{"formula": "MoWCr2Ni2", "sg": "Pmma", "case": "2 + 2 superlattice", "xc": "r²SCAN-L", "N(E) within ~0.4 eV of EF [states/eV per atom]": 1.149}
{"formula": "hexagonal Cu2 Lu1 Sc1 Si2", "sg": "P-6m2", "case": "2 + 2 superlattice", "xc": "rMS-RPBEl", "N(E) within ~0.4 eV of EF [states/eV per atom]": 0.403}
{"formula": "orthorhombic Au1 Cu2 Ga1 S2 Se2", "sg": "Fmm2", "case": "1 + 1 superlattice", "xc": "hybrid DFT (HSE06)", "N(E) within ~0.4 eV of EF [states/eV per atom]": 0.480}
{"formula": "tetragonal Ni1 Ru1 Si2 Sr1", "sg": "I-4m2", "xc": "DFT (LDA)", "N(E) within ~0.4 eV of EF [states/eV per atom]": 0.460}
{"formula": "tetragonal Ba2 Mg1 N1 Zn1", "sg": "P4/mmm", "xc": "hybrid DFT (HSE06)", "N(E) within ~0.4 eV of EF [states/eV per atom]": 0.569}
{"formula": "trigonal Cu2 In1 Sn1", "sg": "P-3m1", "case": "4 + 4 superlattice", "xc": "DFT (PBEsol)", "N(E) within ~0.4 eV of EF [states/eV per atom]": 0.356}
{"formula": "orthorhombic Ga1 K1 O1 S1", "sg": "Pmm2", "xc": "DFT (PBEsol)", "N(E) within ~0.4 eV of EF [states/eV per atom]": 0.091}
{"formula": "trigonal C1 Mo2", "sg": "P-3m1", "xc": "DFT (LDA)", "N(E) within ~0.4 eV of EF [states/eV per atom]": 0.537}
{"formula": "monoclinic Ge3 Si3 Y2", "sg": "C2/m", "case": "2 + 2 superlattice", "xc": "vdW-DF", "N(E) within ~0.4 eV of EF [states/eV per atom]": 0.350}
{"formula": "Sr3Zn", "sg": "P4/mmm", "xc": "DFT (LDA)", "N(E) within ~0.4 eV of EF [states/eV per atom]": 0.834}
{"formula": "tetragonal Co2 Cr1 Ru1", "sg": "I-4m2", "xc": "DFT (PBEsol)", "N(E) within ~0.4 eV of EF [states/eV per atom]": 1.379}
{"formula": "CuAuS2F2", "sg": "P2/m", "case": "1 + 1 superlattice", "xc": "rVV10", "N(E) within ~0.4 eV of EF [states/eV per atom]": 0.594}